Crystal  Space group  Functional  Result  observed
orthorhombic CoIrGeSi  Pmn2₁, No. 31  r2SCAN  crystallographic density Dx 10.79 g/cc; mean distance to the closest neighbouring atom 2.343 Å; a-axis lattice constant 3.166 Å; length of lattice vector b 5.480 Å; unit-cell edge length c 6.245 Å; average Co-site bond length (10 nearest neighbors) 2.611 Å  -
Cd2Be2STe3  P3m1  r2SCAN  crystallographic density Dx 5.152 g/cc; mean distance to the closest neighbouring atom 2.525 Å; a-axis lattice constant 4.158 Å; unit-cell edge length c 14.16 Å; average Be-site bond length (4 nearest neighbors) 2.477 Å  -
trigonal Bi₂Sn₃Se₆  P-31m, No. 162  r2SCAN  crystallographic density Dx 6.339 g/cc; mean distance to the closest neighbouring atom 2.982 Å; a-axis lattice constant 7.158 Å; unit-cell edge length c 7.368 Å; average bond length from Bi to its 6 closest atoms 2.966 Å  Bi2Sn3Se6 (cubic, Fm-3m): density = 6.5578 g/cm³ (calculated from X-ray cell)
orthorhombic TaTi₂Si₆  C222, No. 21  r2SCAN  crystallographic density Dx 5.820 g/cc; mean distance to the closest neighbouring atom 2.557 Å; a-axis lattice constant 4.737 Å; length of lattice vector b 8.171 Å; unit-cell edge length c 6.563 Å; average Ta-site bond length (10 nearest neighbors) 2.685 Å  -
tetragonal RbLi₂PS₄  I-42m, No. 121  r2SCAN  crystallographic density Dx 2.380 g/cc; mean distance to the closest neighbouring atom 2.329 Å; a-axis lattice constant 6.590 Å; unit-cell edge length c 8.308 Å; average Li-site bond length (4 nearest neighbors) 2.580 Å  -
monoclinic Ga₃InAsSb₃  Pm, No. 6  r2SCAN  crystallographic density Dx 5.499 g/cc; mean distance to the closest neighbouring atom 2.592 Å; a-axis lattice constant 7.512 Å; length of lattice vector b 4.328 Å; unit-cell edge length c 7.525 Å; conventional-cell β 109.4 °  -
monoclinic BiHgZn₂I₃  Pm, No. 6  r2SCAN  crystallographic density Dx 5.494 g/cc; mean distance to the closest neighbouring atom 2.703 Å; a-axis lattice constant 7.513 Å; length of lattice vector b 4.692 Å; unit-cell edge length c 7.906 Å; conventional-cell β 92.69 °  -
tetragonal AlCo₂La₂Si  P4mm, No. 99  r2SCAN  crystallographic density Dx 6.027 g/cc; mean distance to the closest neighbouring atom 2.568 Å; a-axis lattice constant 4.075 Å; unit-cell edge length c 7.477 Å; average Al-site bond length (4 nearest neighbors) 2.398 Å  -
orthorhombic CuSr₂  Pnnm, No. 58  r2SCAN  crystallographic density Dx 3.280 g/cc; mean distance to the closest neighbouring atom 3.087 Å; a-axis lattice constant 7.209 Å; length of lattice vector b 7.540 Å; unit-cell edge length c 4.448 Å; average Cu-site bond length (6 nearest neighbors) 3.097 Å  -
trigonal Mo₂HfSiC₄  P3m1, No. 156  r2SCAN  crystallographic density Dx 7.176 g/cc; mean distance to the closest neighbouring atom 2.006 Å; a-axis lattice constant 3.375 Å; average Hf-site bond length (4 nearest neighbors) 2.138 Å  -
HfSi6C2Ge5  R3m  r2SCAN  crystallographic density Dx 4.632 g/cc; mean distance to the closest neighbouring atom 2.199 Å; a-axis lattice constant 3.756 Å; unit-cell edge length c 64.64 Å; average Hf-site bond length (3 nearest neighbors) 2.221 Å  -
HfZrSi2  Amm2  r2SCAN  crystallographic density Dx 7.847 g/cc; mean distance to the closest neighbouring atom 2.575 Å; a-axis lattice constant 3.736 Å; length of lattice vector b 3.739 Å; unit-cell edge length c 9.872 Å; average Si-site bond length (9 nearest neighbors) 2.697 Å  -
WZr2TiN4  Pmm2  r2SCAN  crystallographic density Dx 9.034 g/cc; mean distance to the closest neighbouring atom 2.180 Å; a-axis lattice constant 3.008 Å; length of lattice vector b 5.504 Å; unit-cell edge length c 5.220 Å; average W-site bond length (6 nearest neighbors) 2.151 Å  -
CuAu-ordered Ga₂AsP  -  r2SCAN  crystallographic density Dx 4.747 g/cc; mean distance to the closest neighbouring atom 2.393 Å; average bond length from P to its 4 closest atoms 2.379 Å; average bond length from As to its 4 closest atoms 2.434 Å  -
SrAg2S2  P-3m1  r2SCAN  crystallographic density Dx 5.471 g/cc; mean distance to the closest neighbouring atom 2.726 Å; a-axis lattice constant 4.283 Å; unit-cell edge length c 7.020 Å; average S-site bond length (4 nearest neighbors) 2.664 Å  -
Ca2Se3  I41md  r2SCAN  crystallographic density Dx 4.223 g/cc; mean distance to the closest neighbouring atom 2.738 Å; a-axis lattice constant 5.745 Å; unit-cell edge length c 15.11 Å; average Ca-site bond length (first coordination sphere) 3.231 Å  -